Simulation summary

P21/c-HfO2, lattice-matched to the polar phase's (011) plane under +1% biaxial strain, in its own preferred orientation by energy by HSE06 on r2SCAN+rVV10 geometries (remark: not checked against measurements) => HOMO energy relative to the polar Pca2_1 film, anion-aligned -0.08 eV, CBO with respect to the polar Pca21 film, aligned at the anions -0.41 eV
tetragonal (P42/nmc) phase of Hf0.5Zr0.5O2 doped with Y on 6.25% of cation sites, with 1.56% of the O sites vacant for charge compensation, lattice-matched to the polar phase's (111) plane under +2% biaxial strain, own minimum-energy orientation, cation disorder from a single Hf15Zr15Y2O63 SQS by HSE06 on r2SCAN+rVV10 geometries (remark: not checked against measurements; the tetragonal cell is distorted, and is tetragonal only on average) => HOMO energy relative to the polar Pca2_1 film, anion-aligned 0.00 eV, CBO with respect to the polar Pca21 film, aligned at the anions 0.53 eV
titanium-doped Hf0.5Zr0.5O2, orthorhombic, space group Pbcn (No. 60), 6.25% cation-site doping, lattice-matched to the polar phase's (001) plane under -2% biaxial strain, own minimum-energy orientation, cation disorder from a single Hf15Zr15Ti2O64 SQS by HSE06 on r2SCAN+rVV10 geometries (remark: not checked against measurements) => HOMO energy relative to the polar Pca2_1 film, anion-aligned -0.41 eV, CBO with respect to the polar Pca21 film, aligned at the anions 0.14 eV
Mg-substituted m-phase ZrO2 (P21/c) with a Mg cation fraction of 3.12% and a compensating O-vacancy fraction of 1.56%, lattice-matched to the polar phase's (001) plane under -3% biaxial strain, own minimum-energy orientation, cation disorder from a single Zr31MgO63 SQS by HSE06 on r2SCAN+rVV10 geometries (remark: not checked against measurements) => HOMO energy relative to the polar Pca2_1 film, anion-aligned -0.10 eV, CBO with respect to the polar Pca21 film, aligned at the anions -0.04 eV
HfO2 + 3.12 at.% Sr (cation basis), orthorhombic Pbca, antipolar, with 1.56% of O sites empty to balance the dopant charge, lattice-matched to the polar phase's (111) plane under -2% biaxial strain, own minimum-energy orientation, cation disorder from a single Hf31SrO63 SQS by HSE06 on r2SCAN+rVV10 geometries (remark: not checked against measurements) => HOMO energy relative to the polar Pca2_1 film, anion-aligned -0.09 eV, CBO with respect to the polar Pca21 film, aligned at the anions 0.32 eV
Gd-substituted m-phase Hf0.5Zr0.5O2 (P21/c) with a Gd cation fraction of 6.25% and a compensating O-vacancy fraction of 1.56%, lattice-matched to the polar phase's (001) plane under -2% biaxial strain, own minimum-energy orientation, cation disorder from a single Hf15Zr15Gd2O63 SQS by HSE06 on r2SCAN+rVV10 geometries (remark: not checked against measurements; 4f levels left out) => HOMO energy relative to the polar Pca2_1 film, anion-aligned -0.08 eV, CBO with respect to the polar Pca21 film, aligned at the anions 0.35 eV
titanium-doped HfO2, orthorhombic, space group Pbcn (No. 60), 6.25% cation-site doping, lattice-matched to the polar phase's (001) plane under -3% biaxial strain, own minimum-energy orientation, cation disorder from a single Hf30Ti2O64 SQS by HSE06 on r2SCAN+rVV10 geometries (remark: not checked against measurements) => HOMO energy relative to the polar Pca2_1 film, anion-aligned -0.48 eV, CBO with respect to the polar Pca21 film, aligned at the anions 0.17 eV
tetragonal (P42/nmc) ZrO2 with Sr on 3.12% of the cation sites and compensating vacancies on 1.56% of the O sites, clamped to the polar phase's (111) plane at +1% biaxial strain, in its own lowest orientation, one quasi-random Zr31SrO63 cell by HSE06 on r2SCAN+rVV10 geometries (remark: not checked against measurements) => HOMO energy relative to the polar Pca2_1 film, anion-aligned -0.04 eV, CBO with respect to the polar Pca21 film, aligned at the anions 0.46 eV
monoclinic (P21/c) Hf0.5Zr0.5O2 with La on 6.25% of the cation sites and compensating vacancies on 1.56% of the O sites, clamped to the polar phase's (111) plane at +2% biaxial strain, in its own lowest orientation, one quasi-random Hf15Zr15La2O63 cell by HSE06 on r2SCAN+rVV10 geometries (remark: not checked against measurements) => HOMO energy relative to the polar Pca2_1 film, anion-aligned -0.07 eV, CBO with respect to the polar Pca21 film, aligned at the anions -0.03 eV
ZrO2 + 3.12 at.% Ca (cation basis), orthorhombic Pbca, antipolar, with 1.56% of O sites empty to balance the dopant charge, lattice-matched to the polar phase's (111) plane under +3% biaxial strain, own minimum-energy orientation, cation disorder from a single Zr31CaO63 SQS by HSE06 on r2SCAN+rVV10 geometries (remark: not checked against measurements) => HOMO energy relative to the polar Pca2_1 film, anion-aligned -0.03 eV, CBO with respect to the polar Pca21 film, aligned at the anions 0.06 eV
t-phase (P42/nmc) HfO2 with an uncompensated O-vacancy concentration of 3.12% of O sites, Hf32O62 cell, energetically most favorable orientation of this phase when held to the polar phase's (111) plane at -2% equibiaxial strain by HSE06 on r2SCAN+rVV10 geometries (remark: not checked against measurements; the tetragonal cell is distorted, and is tetragonal only on average) => HOMO energy relative to the polar Pca2_1 film, anion-aligned 0.28 eV, CBO with respect to the polar Pca21 film, aligned at the anions 0.11 eV
ZrO2 + 6.25 at.% Sc (cation basis), orthorhombic Pbca, antipolar, with 1.56% of O sites empty to balance the dopant charge, lattice-matched to the polar phase's (001) plane under -1% biaxial strain, own minimum-energy orientation, cation disorder from a single Zr30Sc2O63 SQS by HSE06 on r2SCAN+rVV10 geometries (remark: not checked against measurements) => HOMO energy relative to the polar Pca2_1 film, anion-aligned -0.11 eV, CBO with respect to the polar Pca21 film, aligned at the anions -0.07 eV
monoclinic Hf0.5Zr0.5O2, space group P21/c, with Ce substituted on 6.25% of the cation sublattice, lattice-matched to the polar phase's (111) plane under +2% biaxial strain, own minimum-energy orientation, cation disorder from a single Hf15Zr15Ce2O64 SQS by HSE06 on r2SCAN+rVV10 geometries (remark: not checked against measurements) => HOMO energy relative to the polar Pca2_1 film, anion-aligned -0.16 eV, CBO with respect to the polar Pca21 film, aligned at the anions 0.16 eV
tetragonal (P42/nmc) phase of HfO2 doped with Mg on 3.12% of cation sites, with 1.56% of the O sites vacant for charge compensation, lattice-matched to the polar phase's (111) plane under +2% biaxial strain, own minimum-energy orientation, cation disorder from a single Hf31MgO63 SQS by HSE06 on r2SCAN+rVV10 geometries (remark: not checked against measurements; the tetragonal cell is distorted, and is tetragonal only on average) => HOMO energy relative to the polar Pca2_1 film, anion-aligned 0.04 eV, CBO with respect to the polar Pca21 film, aligned at the anions 0.42 eV
tetragonal Hf0.5Zr0.5O2 (P42/nmc), lattice-matched to the polar phase's (111) plane under -2% biaxial strain, own minimum-energy orientation, cation disorder from a single Hf16Zr16O64 SQS by HSE06 on r2SCAN+rVV10 geometries (remark: not checked against measurements; the tetragonal cell is distorted, and is tetragonal only on average) => HOMO energy relative to the polar Pca2_1 film, anion-aligned -0.12 eV, CBO with respect to the polar Pca21 film, aligned at the anions -0.35 eV
Al-substituted m-phase HfO2 (P21/c) with an Al cation fraction of 6.25% and a compensating O-vacancy fraction of 1.56%, lattice-matched to the polar phase's (111) plane under 0% biaxial strain, own minimum-energy orientation, cation disorder from a single Hf30Al2O63 SQS by HSE06 on r2SCAN+rVV10 geometries (remark: not checked against measurements; the monoclinic phase is strongly distorted) => HOMO energy relative to the polar Pca2_1 film, anion-aligned -0.16 eV, CBO with respect to the polar Pca21 film, aligned at the anions 0.27 eV
non-polar Pbcn phase of HfO2 with 3.12% of the cations replaced by Ba and 1.56% of the O sites vacant for charge compensation, lattice-matched to the polar phase's (001) plane under +1% biaxial strain, own minimum-energy orientation, cation disorder from a single Hf31BaO63 SQS by HSE06 on r2SCAN+rVV10 geometries (remark: not checked against measurements) => HOMO energy relative to the polar Pca2_1 film, anion-aligned -0.24 eV, CBO with respect to the polar Pca21 film, aligned at the anions -0.20 eV
polar orthorhombic ZrO2 with Si substituting for 6.25% of the cations, lattice-matched to the polar phase's (111) plane under +1% biaxial strain, own minimum-energy orientation, cation disorder from a single Zr30Si2O64 SQS by HSE06 on r2SCAN+rVV10 geometries (remark: not checked against measurements; the polar phase is strongly distorted; the best-oriented polar phase is strongly distorted) => HOMO energy relative to the polar Pca2_1 film, anion-aligned 0.00 eV, CBO with respect to the polar Pca21 film, aligned at the anions 0.00 eV
monoclinic ZrO2, space group P21/c, with Ti substituted on 6.25% of the cation sublattice, lattice-matched to the polar phase's (001) plane under -3% biaxial strain, own minimum-energy orientation, cation disorder from a single Zr30Ti2O64 SQS by HSE06 on r2SCAN+rVV10 geometries (remark: not checked against measurements) => HOMO energy relative to the polar Pca2_1 film, anion-aligned -0.12 eV, CBO with respect to the polar Pca21 film, aligned at the anions -0.04 eV
polar o-Hf0.5Zr0.5O2 with 3.12% of the cations replaced by Mg and 1.56% of the O sites left vacant as compensation, lattice-matched to the polar phase's (001) plane under -3% biaxial strain, own minimum-energy orientation, cation disorder from a single Zr16Hf15MgO63 SQS by HSE06 on r2SCAN+rVV10 geometries (remark: not checked against measurements) => HOMO energy relative to the polar Pca2_1 film, anion-aligned -0.10 eV, CBO with respect to the polar Pca21 film, aligned at the anions -0.12 eV
monoclinic ZrO2, space group P21/c, with Ge substituted on 6.25% of the cation sublattice, lattice-matched to the polar phase's (111) plane under -2% biaxial strain, own minimum-energy orientation, cation disorder from a single Zr30Ge2O64 SQS by HSE06 on r2SCAN+rVV10 geometries (remark: not checked against measurements; the monoclinic phase is strongly distorted) => HOMO energy relative to the polar Pca2_1 film, anion-aligned -0.14 eV, CBO with respect to the polar Pca21 film, aligned at the anions 0.03 eV
Al-substituted m-phase Hf0.5Zr0.5O2 (P21/c) with an Al cation fraction of 6.25% and a compensating O-vacancy fraction of 1.56%, lattice-matched to the polar phase's (001) plane under -1% biaxial strain, own minimum-energy orientation, cation disorder from a single Hf15Zr15Al2O63 SQS by HSE06 on r2SCAN+rVV10 geometries (remark: not checked against measurements) => HOMO energy relative to the polar Pca2_1 film, anion-aligned -0.06 eV, CBO with respect to the polar Pca21 film, aligned at the anions 0.12 eV